Task: estimate the RPBE//r2SCAN+rVV10 result for the etch step (*Si)2SiBr2 + Br(g) → (*Si)SiBr3 + *Si• (Br• breaking the Si-Si back bond; once the site has reacted with 1 HBr) on Si(100)-(2×1), with one H on each dimer atom (1.18 nm² cell) (remark: not checked against measurements; the path was followed in a higher electronic state; without the halogen atom's spin-orbit coupling).
Answer: reaction energy referenced to the separated reactants -0.96 eV

Task: estimate the rev-vdW-DF2//r2SCAN+rVV10 result for the reaction O-GaMe2* + MeNH2 → O-GaMe(NHMe)* + CH4 (co-reactant's ligand exchange; following O-H* + GaMe3 → O-GaMe2* + CH4; the grafted Ga is bonded to one O and one OH of the surface) on α-cristobalite SiO₂(101) with a single-silanol surface concentration of 4.9 × 10¹⁴ cm⁻² (calculated in a cell of 1.63 square nanometers) (remark: not checked against measurements).
Answer: ΔE from infinitely separated reactants to infinitely separated products -0.32 eV, ΔE_rxn (separated reactants → separated products, best site found) -0.79 eV, reaction energy from isolated reactants to adsorbed products (before desorption) -0.43 eV and desorption energy E_des of the gaseous product 0.12 eV

Task: estimate the r2SCAN+rVV10//rev-vdW-DF2 result for the reaction Hf(MeCp)2N* → Hf(MeCp)2* + N* on Hf/N-terminated HfN(100) (remark: this method puts whole depositions too far uphill; an adsorbate's ring lies on the surface, and has nearly left its metal).
Answer: ΔE_rxn (species adsorbed separately) 2.44 eV

Q: What does r2SCAN+rVV10//rev-vdW-DF2 give for the reaction CH3NH2* → CH3* + NH2* on Al-terminated Ni2Al3(10-11) (remark: not checked against measurements)?
A: The ΔE_rxn (species adsorbed separately) is -1.66 eV.

Task: estimate the HSE06-D3(BJ)//r2SCAN+rVV10 result for the etch step (*N)2SiCl2 + HF(g) → (*N)SiCl2F + *NH (HF breaking the Si-N back bond; once the site has reacted with 1 HCl; the site also has a dative bond to *NH2) on β-Si3N4(0001) with 6.0 Cl and 6.0 NH per nm² (1.50 nm² cell) (remark: not checked against measurements; other bonds change too).
Answer: ΔE_r for the best of the sites examined (separated reactants to product) -1.91 eV

Q: What does r2SCAN+rVV10//rev-vdW-DF2 give for the reaction Si3H8* + Cl* → SiH3SiH2SiH2* + HCl* on Co/Si-terminated CoSi(100) precovered with 8.5 Cl per nm² (1.17 nm² cell) (remark: not checked against measurements; the surface itself rearranges; it may split as it lands; the layer rearranges into a higher form than its reference, and a lower one may exist; the slab's lower magnetic state isn't used)?
A: The ΔE_rxn (species adsorbed separately) is 0.25 eV.

Task: estimate the r2SCAN+rVV10//rev-vdW-DF2 result for the elementary step Mo(NH)(PF₃)₃* → Mo(NH)(PF₃)₂* + PF₃* on the Mo/N termination of β-Mo₂N(001) (remark: this method puts whole depositions too far uphill).
Answer: ΔE_rxn (species adsorbed separately) -0.09 eV

Task: estimate the rev-vdW-DF2 result for the reaction ScI* + H* → Sc* + HI* on Sc/Si-terminated ScSi(010) (axes c < a < b) (remark: this method puts whole depositions too far uphill).
Answer: ΔE_rxn (species adsorbed separately) 2.77 eV

Q: What does PBE0-D3(BJ) on r2SCAN+rVV10 geometries give for the reaction Si-C + HCl → Si-Cl + H-C of one molecule with one Si-C bond in amorphous Si₄₆N₃₂C₂₆H₂₈ (SiCN:H, [H] = 21 at.%) (at one 1.96 Å bond picked for a low transition state and as typical, with the attacked Si bonded to 2 N and 2 C, and the leaving C to 1 H and 3 Si at angles of 106°, 114° and 120° to the bond) (remark: the same calculation in r2SCAN+rVV10 missed its lab check on reaction energies; the glass is a bond-switching model; this glass's gap and easiest reactions may be those of defects)?
A: The reaction energy relative to the gas-phase molecule and the pristine glass (negative = exothermic) is -1.50 eV.

Q: What does r2SCAN+rVV10//rev-vdW-DF2 give for the surface reaction PCH₃_ads → CH₃_ads + P_ads on single-crystal Cu(111) (remark: not checked against measurements)?
A: The ΔE_rxn (species adsorbed separately) is 0.55 eV.

Q: What does r2SCAN+rVV10//rev-vdW-DF2 give for the SiH₃Cl* → SiH₂Cl* + H* step on Si-terminated TaSi₂(101̄2) at a N(CH₃)₂ precoverage of 3.9 nm⁻² (1.53 nm² of surface per periodic cell) (remark: not checked against measurements; a pose with a barely broken bond is lower; an adsorbed state may be short-lived; the surface itself rearranges; the layer rearranges into a higher form than its reference, and a lower one may exist)?
A: The ΔE_rxn (species adsorbed separately) is -0.52 eV.

Q: What does RPBE//rev-vdW-DF2 give for the reaction Al(dmap)(CH3)2* → Al(dmap)(CH3)* + CH3* on Al/Cu-terminated θ-CuAl2(101) (dmap: 1-dimethylamino-2-propoxide) (remark: this method puts whole depositions too far uphill)?
A: The ΔE_rxn (species adsorbed separately) is -0.32 eV.